Calculations on the copper magnesium indium telluride CuMg2InTe4 (I-42m, No. 121) with r²SCAN yield a volumetric mass density of 4.77 g/cm^3, an energy relative to competing phases of 22 meV atom⁻¹ and a cohesive energy Ec of 3.04 eV/atom.

Calculations on a (041) slab of Zr4CAs (Cmc21, No. 36) with r²SCAN yield a γ_surf of 1.72 J/m^2.

With HSE06, we obtain for CsRbNaTlF6 (F-43m, No. 216) a theoretical minimum direct energy gap of 5.67 eV and a theoretical Eg^SOC of 5.64 eV.

Calculations on Ti2V3B2N3 (Cmmm, No. 65) with r²SCAN yield a largest atomic magnetic moment of 0.98 μB, a μ0M of 0.00 T, an abs((N_↑ − N_↓)/(N_↑ + N_↓)) at EF of 0.00 % and an energy of the lowest non-ferromagnetic order relative to the ferromagnetic state of -58 meV per magnetic atom.

With r²SCAN+rVV10, we obtain for IrPSe (P213, No. 198) an area-averaged γ of the equilibrium crystal shape (ECS) of 1.91 J/m^2, a dominant facet family's share of the equilibrium crystal shape (ECS) area of 49 %, a flatness of the equilibrium crystal shape of 1, an elongation of the Wulff shape of 1 and a 5 nm particle formation energy of -0.495 eV/atom.

With r²SCAN+rVV10, we obtain for the barium neodymium cadmium hydride Ba2Nd2Cd2H (I-4, No. 82) (face: (0 0 1)) (remark: with most of the surface rearranged) a relative area of the {001} form in the equilibrium morphology of 42 %.

With r²SCAN, we obtain for the lithium yttrium tin silicide LiY7SnSi7 (Pmmn, No. 59) an area-averaged γ of the equilibrium crystal shape (ECS) of 0.54 J/m^2, a dominant facet family's share of the equilibrium crystal shape (ECS) area of 66 %, a flatness of the equilibrium crystal shape of 3.58, an elongation of the Wulff shape of 1.24, a sphericity of the equilibrium crystal shape of 0.66 and a 5 nm particle formation energy of -0.676 eV/atom.

With r²SCAN, we obtain for the calcium beryllium zinc phosphide Ca2BeZn3P4 (P-3m1, No. 164) a total magnetic moment per atom of 0.00 μB per atom.

Calculations on LiMgCdAlS4 (Pc, No. 7) with r²SCAN+rVV10 yield a formation energy per atom of -1.35 eV/atom.

With HSE06, we obtain for the lanthanum yttrium oxide LaYO3 (R-3, No. 148) a theoretical band-gap energy of 4.78 eV.

Calculations on a (110) slab of zinc-blende InSb with r²SCAN+rVV10 yield an ionization energy of 4.73 eV. In the lab, the (110) surface of InSb (F-43m) shows an ionisation energy of 4.84 eV (single crystal, (110) face, 1x1 surface).

With r²SCAN, we obtain for Ni2Cu3Al3 (R-3m) a total magnetic moment per atom of 0.00 μB per atom.